ligand-exchange pathway from IrH₃F₃ + BH₃ to IrH₄F₂ + BH₂F in the gas phase | ωB97X-D3(BJ) (remark: a species has a lower, rearranged form) | newly formed Ir–H bond distance in product 1: 1.64 Å | Mayer bond order of the first product's new iridium–hydrogen bond: 0.79 | Hirshfeld stockholder charge on the first product's iridium atom: 0.41 e